DFT results

r2SCAN gives TlAlP2S7 (C2) an electron mass (at 15° from [101]) of 0.53 m_e, an electron mass (along [10−1]) of 0.74 m_e and an electron mass (along b) of 2.5 m_e.
r2SCAN predicts that CsLi6BiO6 (R-3m) has an electron mass (in the ab plane) of 0.45 m_e and an electron mass (along c) of 0.69 m_e.
r2SCAN+rVV10 gives C12H10BiBr3N2 (No. 2) an electron mass (at 8° from a) of 2.7 m_e, an electron mass (at 19° from the normal to the ac plane) of 5.1 m_e and an electron mass (at 12° from the normal to the ab plane) of 14 m_e.
r2SCAN+rVV10 predicts that K4SiSe4 (No. 137) has an electron mass (in the ab plane) of 0.34 m_e and an electron mass (along c) of 0.46 m_e.
r2SCAN predicts that Ag2Cr2SnS6 (C2/m) has an electron mass (at 15° from c) of 2.6 m_e, an electron mass (along b) of 2.6 m_e and an electron mass (at 15° from the normal to the bc plane) of 4.7 m_e.
r2SCAN predicts that CdZnO2 (No. 160) has an electron mass (in the ab plane) of 0.12 m_e and an electron mass (along c) of 0.11 m_e.
r2SCAN predicts that NaSi2O4(OH)·H2O (Fdd2) has an electron mass (along a) of 0.51 m_e, an electron mass (along c) of 0.51 m_e and an electron mass (along b) of 0.51 m_e.
r2SCAN+rVV10 predicts that SrSe2F10 (No. 15) has an electron mass (at 11° from the normal to the bc plane) of 1.8 m_e, an electron mass (along b) of 3.2 m_e and an electron mass (at 11° from c) of 3.7 m_e.
r2SCAN+rVV10 predicts that C12H11ClN4O4 (No. 2) has an electron mass (at 16° from [110]) of 2.0 m_e and an electron mass (at 15° from [1−10]) of 9.2 m_e.
r2SCAN+rVV10 gives Rb3Pm2SmS6 (No. 12) an electron mass (along a) of 0.50 m_e, an electron mass (along b) of 0.50 m_e and an electron mass (normal to the ab plane) of 0.70 m_e.
r2SCAN predicts that RbLiZnO2 (No. 119) has an electron mass (in the ab plane) of 0.35 m_e and an electron mass (along c) of 0.37 m_e.
r2SCAN+rVV10 predicts that C13H10Cl5NO (No. 2) has an electron mass (at 5° from b) of 2.4 m_e and an electron mass (at 6° from a) of 6.0 m_e.
r2SCAN+U gives Rb2UI4F2 (No. 12) an electron mass (along b) of 50 m_e.
r2SCAN+rVV10 predicts that Cs2PuO2Cl4 (C2/m) has an electron mass (along b) of 6.5 m_e and an electron mass (along c) of 35 m_e.
r2SCAN+U gives Na3GaCr2O6 (No. 12) an electron mass (along a) of 3.7 m_e, an electron mass (along b) of 5.1 m_e and an electron mass (normal to the ab plane) of 6.5 m_e.
r2SCAN+rVV10 predicts that C16H40As2N2Se6 (No. 2) has an electron mass (at 6° from a) of 1.2 m_e and an electron mass (at 13° from the normal to the ac plane) of 13 m_e.